[PBEsol + a Boltzmann size-effect model] WRh3 (No. 194), orientation-averaged, single crystal, diffuse surface scattering (p = 0) (remark: not checked against measurements; its bulk resistivity comes from a calculation that missed its lab check): ρ_film (5 nm, 295 K) = 30.6 μΩ-cm, ρ_film (10 nm, 295 K) = 24.9 μΩ-cm, ρ_film (20 nm, 295 K) = 21.9 μΩ-cm, ρ_film (50 nm, 295 K) = 20.1 μΩ-cm
[r2SCAN + a Boltzmann size-effect model] B19 WIr, single-crystalline, (010) top surface, I ∥ [100], specularity parameter p = 0 at all surfaces (remark: not checked against measurements; its bulk resistivity comes from a calculation that missed its lab check): ρ_film (5 nm, 295 K) = 17.9 μΩ-cm, ρ_film (10 nm, 295 K) = 14.9 μΩ-cm, ρ_film (20 nm, 295 K) = 13.3 μΩ-cm
[r2SCAN + a Boltzmann size-effect model] YCo2B2 (I4/mmm), (100) top surface, current along [010], single crystal with fully diffuse surfaces (remark: not checked against measurements; its bulk resistivity comes from a calculation that missed its lab check): ρ_film (5 nm, 295 K) = 24.8 μΩ-cm, ρ_film (10 nm, 295 K) = 20.0 μΩ-cm, ρ_film (20 nm, 295 K) = 17.3 μΩ-cm
[r2SCAN + a Boltzmann size-effect model] orthorhombic MoB, (001)-oriented single crystal, current in the (001) plane at 90° to [100], completely diffuse boundary scattering at the surfaces (remark: not checked against measurements; its bulk resistivity comes from a calculation that missed its lab check): ρ_film (5 nm, 295 K) = 23.6 μΩ-cm, ρ_film (10 nm, 295 K) = 17.8 μΩ-cm, ρ_film (20 nm, 295 K) = 14.9 μΩ-cm
[r2SCAN + SOC + a Boltzmann size-effect model] Li2PdAl (No. 216), orientation-averaged, single crystal, diffuse surface scattering (p = 0) (remark: not checked against measurements; its bulk resistivity comes from a calculation that missed its lab check): ρ_film (5 nm, 295 K) = 15.3 μΩ-cm, ρ_film (10 nm, 295 K) = 11.5 μΩ-cm, ρ_film (20 nm, 295 K) = 9.47 μΩ-cm, ρ_film (50 nm, 295 K) = 8.26 μΩ-cm
[r2SCAN + SOC + a Boltzmann size-effect model] MgCu2-type Al2Lu, orientation-averaged, single crystal, diffuse surface scattering (p = 0) (remark: not checked against measurements; its bulk resistivity comes from a calculation that missed its lab check): ρ_film (5 nm, 295 K) = 35.6 μΩ-cm, ρ_film (10 nm, 295 K) = 28.3 μΩ-cm, ρ_film (20 nm, 295 K) = 24.5 μΩ-cm, ρ_film (50 nm, 295 K) = 22.2 μΩ-cm
[r2SCAN + a Boltzmann size-effect model] LiRuGa2 (Fm-3m), (111) top surface, current in that plane and perpendicular to [10-1], single crystal with fully diffuse surfaces (remark: not checked against measurements; its bulk resistivity comes from a calculation that missed its lab check): ρ_film (5 nm, 295 K) = 31.2 μΩ-cm, ρ_film (10 nm, 295 K) = 27.0 μΩ-cm, ρ_film (20 nm, 295 K) = 25.0 μΩ-cm
[r2SCAN + a Boltzmann size-effect model] YPd2Si2 (No. 139), (001)-oriented single crystal, current in the (001) plane at 90° to [100], completely diffuse boundary scattering at the surfaces (remark: not checked against measurements; its bulk resistivity comes from a calculation that missed its lab check): ρ_film (5 nm, 295 K) = 36.6 μΩ-cm, ρ_film (10 nm, 295 K) = 29.4 μΩ-cm, ρ_film (20 nm, 295 K) = 25.1 μΩ-cm
[r2SCAN + a Boltzmann size-effect model] B20 PdAl, (110)-oriented single crystal, current in the (110) plane at 90° to [001], completely diffuse boundary scattering at the surfaces (remark: not checked against measurements; its bulk resistivity comes from a calculation that missed its lab check; leaves out conduction by topological surface states): ρ_film (5 nm, 295 K) = 25.2 μΩ-cm, ρ_film (10 nm, 295 K) = 19.5 μΩ-cm, ρ_film (20 nm, 295 K) = 16.3 μΩ-cm
[r2SCAN + a Boltzmann size-effect model] hcp Zn, single-crystalline, (10-11) top surface, I ∥ [-12-10], specularity parameter p = 0 at all surfaces: ρ_film (5 nm, 295 K) = 13.9 μΩ-cm, ρ_film (10 nm, 295 K) = 10.7 μΩ-cm, ρ_film (20 nm, 295 K) = 8.95 μΩ-cm
[r2SCAN + a Boltzmann size-effect model] ScNi2Si2 (I4/mmm), (101) top surface, current along [010], single crystal with fully diffuse surfaces (remark: not checked against measurements; its bulk resistivity comes from a calculation that missed its lab check): ρ_film (5 nm, 295 K) = 34.4 μΩ-cm, ρ_film (10 nm, 295 K) = 27.3 μΩ-cm, ρ_film (20 nm, 295 K) = 23.8 μΩ-cm
[r2SCAN + a Boltzmann size-effect model] D023 Al3Zr, upper face (100), I parallel to the (100) plane and ⊥ [010], single grain, diffuse surfaces (p = 0), ZrAl3-type (D0_23) (remark: not checked against measurements; its bulk resistivity comes from a calculation that missed its lab check): ρ_film (5 nm, 295 K) = 41.8 μΩ-cm, ρ_film (10 nm, 295 K) = 30.9 μΩ-cm, ρ_film (20 nm, 295 K) = 24.1 μΩ-cm
[r2SCAN + a Boltzmann size-effect model] Ca2MgPt2 (No. 71), single-crystalline, (110) top surface, I ∥ [1-11], specularity parameter p = 0 at all surfaces (remark: not checked against measurements; its bulk resistivity comes from a calculation that missed its lab check): ρ_film (5 nm, 295 K) = 25.6 μΩ-cm, ρ_film (10 nm, 295 K) = 18.4 μΩ-cm, ρ_film (20 nm, 295 K) = 14.5 μΩ-cm
[r2SCAN + SOC + a Boltzmann size-effect model] Rh2Si (No. 62), orientation-averaged, single crystal, diffuse surface scattering (p = 0) (remark: not checked against measurements; its bulk resistivity comes from a calculation that missed its lab check): ρ_film (5 nm, 295 K) = 78.4 μΩ-cm, ρ_film (10 nm, 295 K) = 70.1 μΩ-cm, ρ_film (20 nm, 295 K) = 66.2 μΩ-cm, ρ_film (50 nm, 295 K) = 64.0 μΩ-cm
[r2SCAN + a Boltzmann size-effect model] AlB2 (No. 191), single-crystalline, (10-11) top surface, I ∥ [-12-10], specularity parameter p = 0 at all surfaces (remark: not checked against measurements; its bulk resistivity comes from a calculation that missed its lab check): ρ_film (5 nm, 295 K) = 13.5 μΩ-cm, ρ_film (10 nm, 295 K) = 9.32 μΩ-cm, ρ_film (20 nm, 295 K) = 6.90 μΩ-cm
[r2SCAN + a Boltzmann size-effect model] Pt2Si (No. 139), single-crystalline, (110) top surface, I ∥ [1-11], specularity parameter p = 0 at all surfaces (remark: not checked against measurements; its bulk resistivity comes from a calculation that missed its lab check): ρ_film (5 nm, 295 K) = 18.6 μΩ-cm, ρ_film (10 nm, 295 K) = 11.7 μΩ-cm, ρ_film (20 nm, 295 K) = 7.86 μΩ-cm
[r2SCAN + a Boltzmann size-effect model] half-Heusler MgNiSb (F-43m), (001) top surface, current in that plane and perpendicular to [110], single crystal with fully diffuse surfaces (remark: not checked against measurements; its bulk resistivity comes from a calculation that missed its lab check): ρ_film (5 nm, 295 K) = 18.5 μΩ-cm, ρ_film (10 nm, 295 K) = 14.0 μΩ-cm, ρ_film (20 nm, 295 K) = 11.3 μΩ-cm
[r2SCAN + a Boltzmann size-effect model] CaPd5 (No. 191), (10-10)-oriented single crystal, current in the (10-10) plane at 90° to [0001], completely diffuse boundary scattering at the surfaces (remark: not checked against measurements; its bulk resistivity comes from a calculation that missed its lab check): ρ_film (5 nm, 295 K) = 35.3 μΩ-cm, ρ_film (10 nm, 295 K) = 28.8 μΩ-cm, ρ_film (20 nm, 295 K) = 25.2 μΩ-cm
[r2SCAN + a Boltzmann size-effect model] LiIrAl2 (No. 225), (001)-oriented single crystal, current in the (001) plane at 90° to [110], completely diffuse boundary scattering at the surfaces (remark: not checked against measurements; its bulk resistivity comes from a calculation that missed its lab check): ρ_film (5 nm, 295 K) = 18.9 μΩ-cm, ρ_film (10 nm, 295 K) = 14.6 μΩ-cm, ρ_film (20 nm, 295 K) = 12.2 μΩ-cm
[r2SCAN + a Boltzmann size-effect model] PtAg3 (No. 221), single-crystalline, (110) top surface, I ∥ [001], specularity parameter p = 0 at all surfaces (remark: not checked against measurements; its bulk resistivity comes from a calculation that missed its lab check): ρ_film (5 nm, 295 K) = 12.9 μΩ-cm, ρ_film (10 nm, 295 K) = 8.03 μΩ-cm, ρ_film (20 nm, 295 K) = 5.36 μΩ-cm
[PBEsol + a Boltzmann size-effect model] β1-NiZn (P4/mmm), averaged over orientations, single crystal with fully diffuse surfaces (remark: not checked against measurements; its bulk resistivity comes from a calculation that missed its lab check): ρ_film (5 nm, 295 K) = 13.9 μΩ-cm, ρ_film (10 nm, 295 K) = 9.22 μΩ-cm, ρ_film (20 nm, 295 K) = 6.65 μΩ-cm, ρ_film (50 nm, 295 K) = 4.98 μΩ-cm
[r2SCAN + a Boltzmann size-effect model] V3B4 (No. 71), orientation-averaged, single crystal, diffuse surface scattering (p = 0) (remark: not checked against measurements; its bulk resistivity comes from a calculation that missed its lab check): ρ_film (5 nm, 295 K) = 19.0 μΩ-cm, ρ_film (10 nm, 295 K) = 14.6 μΩ-cm, ρ_film (20 nm, 295 K) = 12.3 μΩ-cm, ρ_film (50 nm, 295 K) = 10.9 μΩ-cm
[r2SCAN + a Boltzmann size-effect model] YCo2Si2 (No. 139), (110)-oriented single crystal, current in the (110) plane at 90° to [1-10], completely diffuse boundary scattering at the surfaces (remark: not checked against measurements; its bulk resistivity comes from a calculation that missed its lab check): ρ_film (5 nm, 295 K) = 14.8 μΩ-cm, ρ_film (10 nm, 295 K) = 11.6 μΩ-cm, ρ_film (20 nm, 295 K) = 9.73 μΩ-cm
[r2SCAN + a Boltzmann size-effect model] AuIn2 (No. 225), orientation-averaged, single crystal, diffuse surface scattering (p = 0) (remark: not checked against measurements; its bulk resistivity comes from a calculation that missed its lab check): ρ_film (5 nm, 295 K) = 18.1 μΩ-cm, ρ_film (10 nm, 295 K) = 13.1 μΩ-cm, ρ_film (20 nm, 295 K) = 10.4 μΩ-cm, ρ_film (50 nm, 295 K) = 8.71 μΩ-cm
[r2SCAN + SOC + a Boltzmann size-effect model] Ti2SnC MAX phase (No. 194), orientation-averaged, single crystal, diffuse surface scattering (p = 0) (remark: not checked against measurements; its bulk resistivity comes from a calculation that missed its lab check): ρ_film (5 nm, 295 K) = 33.9 μΩ-cm, ρ_film (10 nm, 295 K) = 25.5 μΩ-cm, ρ_film (20 nm, 295 K) = 21.1 μΩ-cm, ρ_film (50 nm, 295 K) = 18.6 μΩ-cm
[r2SCAN + a Boltzmann size-effect model] NaCl-type SnAs, (111)-oriented single crystal, current in the (111) plane at 90° to [10-1], completely diffuse boundary scattering at the surfaces (remark: not checked against measurements; its bulk resistivity comes from a calculation that missed its lab check; the phonons aren't converged): ρ_film (5 nm, 295 K) = 22.7 μΩ-cm, ρ_film (10 nm, 295 K) = 15.8 μΩ-cm, ρ_film (20 nm, 295 K) = 12.4 μΩ-cm
[RPBE + a Boltzmann size-effect model] Hf2Si (No. 140), orientation-averaged, single crystal, diffuse surface scattering (p = 0) (remark: not checked against measurements; its bulk resistivity comes from a calculation that missed its lab check): ρ_film (5 nm, 295 K) = 58.1 μΩ-cm, ρ_film (10 nm, 295 K) = 45.0 μΩ-cm, ρ_film (20 nm, 295 K) = 37.9 μΩ-cm, ρ_film (50 nm, 295 K) = 33.8 μΩ-cm
[r2SCAN + a Boltzmann size-effect model] L10 TiGa, (111)-oriented single crystal, current in the (111) plane at 90° to [1-10], completely diffuse boundary scattering at the surfaces (remark: not checked against measurements; its bulk resistivity comes from a calculation that missed its lab check): ρ_film (5 nm, 295 K) = 36.6 μΩ-cm, ρ_film (10 nm, 295 K) = 29.4 μΩ-cm, ρ_film (20 nm, 295 K) = 25.6 μΩ-cm
[r2SCAN + a Boltzmann size-effect model] LuRu (Pm-3m), (110) top surface, current in that plane and perpendicular to [001], single crystal with fully diffuse surfaces (remark: not checked against measurements; its bulk resistivity comes from a calculation that missed its lab check): ρ_film (5 nm, 295 K) = 18.0 μΩ-cm, ρ_film (10 nm, 295 K) = 12.5 μΩ-cm, ρ_film (20 nm, 295 K) = 9.60 μΩ-cm
[r2SCAN + a Boltzmann size-effect model] V2B3 (No. 63), single-crystalline, (110) top surface, I ∥ [001], specularity parameter p = 0 at all surfaces (remark: not checked against measurements; its bulk resistivity comes from a calculation that missed its lab check): ρ_film (5 nm, 295 K) = 19.8 μΩ-cm, ρ_film (10 nm, 295 K) = 15.2 μΩ-cm, ρ_film (20 nm, 295 K) = 12.7 μΩ-cm
[PBEsol + a Boltzmann size-effect model] epsilon-CoSi, orientation-averaged, single crystal, diffuse surface scattering (p = 0) (remark: not checked against measurements; its bulk resistivity comes from a calculation that missed its lab check; leaves out conduction by topological surface states): ρ_film (5 nm, 295 K) = 182 μΩ-cm, ρ_film (10 nm, 295 K) = 131 μΩ-cm, ρ_film (20 nm, 295 K) = 101 μΩ-cm, ρ_film (50 nm, 295 K) = 80.0 μΩ-cm
[r2SCAN + a Boltzmann size-effect model] Ti2Rh (No. 139), (110)-oriented single crystal, current in the (110) plane at 90° to [1-10], completely diffuse boundary scattering at the surfaces (remark: not checked against measurements; its bulk resistivity comes from a calculation that missed its lab check): ρ_film (5 nm, 295 K) = 33.7 μΩ-cm, ρ_film (10 nm, 295 K) = 25.9 μΩ-cm, ρ_film (20 nm, 295 K) = 21.0 μΩ-cm